First-principles data

Formula  Space group  Case  Theory  Remark  Result
Mo$_3$Al  Pm-3n  Zn dissolved, Δμ$_i$ ≤ 0 and vacancy E$_f$ ≥ 0 as the only bounds on the rich limits, no limits from other compounds  r2SCAN  this method missed its lab check; this route is in doubt  Mo-rich equilibrium activation enthalpy of diffusion via V_Mo, with its most stable site as the zero of energy 7.62 eV; Q (V_Mo mechanism, equilibrium, Al-rich, from the most stable site) 5.91 eV
Mo3Si  Pm-3n  dissolved Co, rich limits set by the pure elements or spontaneous vacancies, ignoring other compounds  RPBE on r2SCAN geometries  the same calculation in r2SCAN missed its lab check; this route is in doubt  Mo-rich equilibrium activation enthalpy of diffusion via V_Mo, with its most stable site as the zero of energy 4.60 eV; Q (V_Mo mechanism, equilibrium, Si-rich, from the most stable site) 3.34 eV
Mo$_2$C  Pbcn  Mg dissolved, Δμ$_i$ ≤ 0 and vacancy E$_f$ ≥ 0 as the only bounds on the rich limits, no limits from other compounds  PBEsol on r2SCAN geometries  the same calculation in r2SCAN missed its lab check  Mo-rich equilibrium activation enthalpy of diffusion via V_Mo, with its most stable site as the zero of energy 5.68 eV; Q (V_Mo mechanism, equilibrium, C-rich, from the most stable site) 5.38 eV